DFT results

## cadmium palladium telluride (Cd$_{16}$PdTe$_{15}$) (I$\bar{4}$3m)
r²SCAN results
ΔE$_f$: -0.48 eV per atom

## Hg$_5$Cd$_{12}$SnSe$_6$S$_{12}$ (Cm)
r2SCAN+rVV10 results
ΔE$_f$: -0.57 eV per atom

## potassium zinc arsenide (K$_4$ZnAs$_2$) (R$\bar{3}$m)
HSE06+D3 results
ΔE$_f$: -0.50 eV per atom

## PbBiGaHf$_2$Ti$_3$O$_{16}$ (P$\bar{1}$)
r2SCAN+rVV10 results
ΔE$_f$: -2.69 eV per atom

## potassium zirconium tin telluride (K$_2$ZrSnTe$_4$) (P2/c)
r2SCAN+rVV10 results
ΔE$_f$: -1.01 eV per atom

## intermetallic Cs$_2$Ba$_3$Ag$_{18}$ (R$\bar{3}$m)
r2SCAN+rVV10 results
ΔE$_f$: -0.08 eV per atom

## intermetallic Nb$_3$Ir$_5$ (I4/mmm)
r²SCAN results
ΔE$_f$: -0.61 eV per atom

## yttrium nickel aluminum silicide (Y$_3$NiAl$_3$Si$_2$) (P$\bar{6}$2m)
r²SCAN results
ΔE$_f$: -0.76 eV per atom

## copper beryllium telluride (CuBeTe$_2$) (I$\bar{4}$2d)
optB86b-vdW results
ΔE$_f$: -0.14 eV per atom

## barium calcium copper nitride (BaCa$_4$Cu$_2$N$_4$) (P4/ncc)
HSE06 results
ΔE$_f$: -0.60 eV per atom

## TaAsO$_4$ (Pna2$_1$)
r²SCAN results
ΔE$_f$: -2.30 eV per atom

## intermetallic Zr$_2$TaRe$_3$ (R$\bar{3}$m)
r²SCAN results
ΔE$_f$: -0.40 eV per atom

## InHf2S4 (Cmcm)
r²SCAN results
ΔE$_f$: -1.39 eV per atom

## Cs3TaO4 (P213)
r2SCAN+rVV10 results
ΔE$_f$: -2.47 eV per atom

## Sr$_2$ZnGe$_2$OSe$_6$ (P$\bar{4}$2$_1$m)
r2SCAN+rVV10 results
ΔE$_f$: -1.31 eV per atom

## iridium silicide (Ir$_9$Si$_5$) (P$\bar{3}$m1)
r²SCAN results
ΔE$_f$: -0.59 eV per atom

## tantalum sulfide (Ta$_2$S$_3$) (P$\bar{6}$2m)
r²SCAN results
ΔE$_f$: -0.90 eV per atom

## Y(SeH)Se (Pmn21)
r²SCAN results
ΔE$_f$: -1.35 eV per atom

## scandium tungsten oxide (Sc$_2$WO$_6$) (P4$_2$/mnm)
r²SCAN results
ΔE$_f$: -3.20 eV per atom

## Cu$_{15}$Cd$_8$InSi$_8$Te$_8$S$_{24}$ (P1)
r2SCANh results
ΔE$_f$: -0.54 eV per atom

## lithium cadmium indium sulfide (LiCd$_2$InS$_4$) (P2/m)
HSE06+D3 results
ΔE$_f$: -0.84 eV per atom

## zirconium cadmium nitride (Zr$_{36}$Cd$_{18}$N$_{19}$) (P3m1)
r²SCAN results
ΔE$_f$: -1.07 eV per atom

## W5OsSi2 (P4mm)
LDA results
ΔE$_f$: -0.08 eV per atom

## CrV2W3O17 (P1)
r2SCAN+rVV10 results
ΔE$_f$: -2.24 eV per atom